DFT results

[G0W0 with the Bethe-Salpeter equation (from r²SCAN)] Hf7Sr2O16 (space group R-3, No. 148): energy of the lowest direct exciton by G0W0 and the Bethe-Salpeter equation = 6.13 eV, calculated binding energy of the exciton that the optical gap counts = 0.77 eV
[G0W0 with the Bethe-Salpeter equation (from r²SCAN)] pyrochlore Nd2Ce2O7 (remark: 4f levels left out): energy of the lowest direct exciton by G0W0 and the Bethe-Salpeter equation = 3.54 eV, calculated binding energy of the exciton that the optical gap counts = 0.47 eV
[G0W0 with the Bethe-Salpeter equation (from r²SCAN)] InNbO4 (space group P2/c): energy of the lowest direct exciton by G0W0 and the Bethe-Salpeter equation = 4.53 eV, calculated binding energy of the exciton that the optical gap counts = 0.64 eV